Q: What does TASK give for H interstitial near the interface of SiO2 and Si0.75Ge0.25(001) strained to Si (0.6 Å into the amorphous SiO2 from interface 1, bonded to 1 Si at charge +1, bonded to 1 Si at charge -1) (remark: one site in one model; includes a wider rearrangement of the stack; its rebonding leaves an atom further out short of a bond; the same calculation in HSE06 missed its lab check)?
A: The transition level above valence band of Si0.75Ge0.25 (+1/0) is 0.27 eV.